Calculated properties

With r2SCAN, we obtain for ZrPdAu (Pnma) a formation energy of -0.79 eV per atom.

Calculations on BiMg2VO6 (Cmcm) with r2SCAN yield a formation energy of -2.48 eV per atom.

With r2SCAN, we obtain for LiSr2IO6 (C2/m) a formation energy of -2.06 eV per atom.

With HSE06, we obtain for Na3ScBr6 (P2_1/c) a formation energy of -1.79 eV per atom.

Calculations on LiPd (P-6m2) with PBE yield a formation energy of -0.44 eV per atom.

With r2SCAN, we obtain for Ca3Sc2O6 (C2/m) a formation energy of -3.45 eV per atom.

Calculations on BaAu (Fm-3m) with PBE yield a formation energy of -0.72 eV per atom.

With r2SCAN, we obtain for Re10Ga11Si9 (P1) a formation energy of -0.28 eV per atom.

With r2SCAN+rVV10, we obtain for Lu2Ni2I (P6_3/mmc) a formation energy of -0.67 eV per atom.

With r2SCAN, we obtain for Ni3B (Pnma) a formation energy of -0.24 eV per atom. Measurements on it find a formation enthalpy of -88.9 kJ/mol (orthorhombic, 298 K).

With r2SCAN+rVV10, we obtain for CuThNSe (P4/nmm) a formation energy of -1.48 eV per atom.

With PBE, we obtain for Th2Ge (I4/mcm) a formation energy of -0.58 eV per atom.

Calculations on RbLiZnO2 (C2/c) with r2SCAN yield a formation energy of -1.65 eV per atom.

With PBEsol, we obtain for Ca3Cu4Ge4 (Immm) a formation energy of -0.43 eV per atom.

Calculations on HfRhPd2 (P4/mmm) with r2SCAN yield a formation energy of -0.82 eV per atom.

With r2SCAN+rVV10, we obtain for monoclinic Na3YCl6 (P21/c) a formation energy of -2.37 eV per atom.

Calculations on molybdenum dihydride (Fm-3m) with r2SCAN+rVV10 yield a formation energy of 0.06 eV per atom.

Calculations on orthorhombic ruthenium diboride with r2SCAN yield a formation energy of -0.31 eV per atom.

Calculations on KLiO2 (P6_3/mmc) with r2SCAN yield a formation energy of -1.31 eV per atom.

With r2SCAN, we obtain for alpha-CaAlF5 (C2/c) a formation energy of -4.03 eV per atom.

With r2SCAN, we obtain for Ag2CdIn2S5 (P2_1) a formation energy of -0.61 eV per atom.

Calculations on Ac2Pt (Fd-3m) with r2SCAN yield a formation energy of -0.89 eV per atom.

Calculations on tetragonal cesium lead bromide with r2SCAN+rVV10 yield a formation energy of -1.47 eV per atom.

With rev-vdW-DF2, we obtain for yttrium oxybromide (Pmmn) a formation energy of -3.01 eV per atom.